Eu₂Pd₂Cd (Immm) / r²SCAN / shear modulus 22 GPa / Young's modulus 60 GPa
RbB₂F₇ (C2) / r²SCAN / net magnetic moment 0.00 μB/atom
Li2TiGeO5 (P-1) / r²SCAN / volume 10.4 Å³/atom
Rb3Rh (Fm-3m) / r2SCANh / computed least direct gap 0.66 eV / density 4.15 g/cm³
CuCoMnO₄ (Imma) / r2SCAN+U / formation energy -1.40 eV/atom
Na2PbSnO4 (P2/c) / r²SCAN / density 6.40 g/cm³ / energy above competing phases 128 meV/atom / cohesive energy 4.08 eV/atom
ZnAl3ZrN5 (P3m1) / r²SCAN / formation energy -1.27 eV/atom
Sc₂Ni₂Sn (P4/mbm) / r²SCAN / density 6.43 g/cm³ / energy above competing phases 8 meV/atom / cohesive energy 4.72 eV/atom / states at Fermi level 0.69 per eV per atom
KPdBr₃ (Pnma) / r2SCAN+rVV10 / formation energy -1.03 eV/atom
Cu₂PdBr₆ (P3̄) / r²SCAN / density 4.84 g/cm³ / energy above competing phases 59 meV/atom / cohesive energy 2.58 eV/atom
IrGa₃ (P4₂/mnm) / r²SCAN / volume 17.6 Å³/atom
NaLi4CuN2 (P6/mmm) / HSE06 / computed least direct gap 0.74 eV / density 2.48 g/cm³ / energy above competing phases 61 meV/atom